Simulation summary

MACE-MPA-0 (machine-learned potential) predicts that orthorhombic Ti2ZnO (Cmcm, no. 63) has a formation energy from the elements of -1.4 eV/atom.